B3LYP-D4/C-PCM gives the first transition state encountered when aqueous F⁻ breaks the Ga-N bond of GaF2(H2O)-NHGa(OH)2(H2O) (a cluster representing GaN) (3 further explicit waters, etchant at 1 mol/L, a path on which the metal first binds the new group; at this point: Ga-F forms) a r(Ga–N_leaving) of 1.955 angstrom, an imaginary frequency magnitude of 71 cm⁻¹, a forming Ga–F bond distance of 2.825 angstrom and a ∠(forming bond, bond to LG) of 77 deg.